First-principles data

## monoclinic ordered In0.6Ga0.4Te0.6Se0.4 (space group C2/m, #12), substitutional Br impurity at the Se site (Br(Se)), 25% Br
DFT (PBE) results
near-Fermi-level density of states (DOS, window half-width ≈ 0.4 eV): 0.439 states/eV per atom

## CuAl4, (001) film, about 12 Å thick ({311} on the underlying cubic axes), with In for the outermost Al
PBE+D3(BJ) results
E_vac − EF: 3.9 eV

## β-SiC, neutral C vacancy (V(C)), 54-atom cell, C-rich
DFT-LDA results
E_f: 4.3 eV

## BN (space group F-43m), (110) surface, 3.8 Å film
HSE06@PBE results
calculated E_gap: 1.9 eV
experimental value: bulk BN (cubic, F-43m): band gap 6.0 eV (uncertainty 0.5 eV, X-ray emission spectra)

## 3R-InAgO2, substitutional Mg impurity at the In site (Mg(In)), 14.3% Mg
HSE06+D3(BJ) results
calculated largest eigenvalue gap in the neighborhood of the Fermi level: 1.657 eV
calculated E_LUMO − E_HOMO: 0.000 eV
total spin magnetic moment of the cell: 0.987 μ_B
maximum atom-resolved spin moment: 0.102 μ_B
experimental value: undoped InAgO2 (α, delafossite, R-3m): band gap 1.9 eV

## InAl2As3 (space group P3m1), (11-20) surface, 8.3 Å film
DFT (PBE) results
calculated E_gap: 1.2 eV

## rhombohedral In2CS (space group R3m, #160), neutral O interstitial defect (O(i)), 28-atom cell, from the pure elements
SevenNet-0+D3(BJ) (machine-learned potential) results
E_f: -1.8 eV

## tetragonal zirconium silicide (Zr2Si) (space group I4/mcm, #140)
DFT (PBEsol) results
a-axis length: 6.554 angstrom
lattice parameter c: 5.261 angstrom
ρ: 6.187 g/cc
mean nearest-neighbour (NN) spacing: 2.743 angstrom
shortest interatomic distance d_min: 2.631 angstrom
experimental value: a = 6.609, c = 5.298 Å (C16), density 6.04 g/cm³ (Al2Cu type)

## tetragonal cobalt nickel silicide (CoNiSi4) (space group P4/mmm, #123), neutral Co vacancy (V(Co)), under -1% of biaxial strain in the (001) plane, 24-atom cell, from the pure elements
DFT (PBEsol) results
E_f: 3.2 eV

## rhombohedral CdGeN2 (11-20) surface (space group R3m, #160), 5.0 Å film
DFT (PBE) results
electron affinity: 4.9 eV

## Sb2S3 (space group C2/m)
PBEsol+D3(BJ) results
calculated minimum direct energy gap: 0.773 eV
experimental value: Sb2S3 (Pnma): smallest direct gap 1.72 eV (single crystal, optical absorption)

## alpha-PbO2-type GeO2 (100) surface, 4.3 Å film
DFT (PBEsol) results
mean nearest-neighbour (NN) spacing: 1.791 angstrom
height difference between the highest and lowest nuclei in the film: 4.182 angstrom
shortest interatomic distance d_min: 1.766 angstrom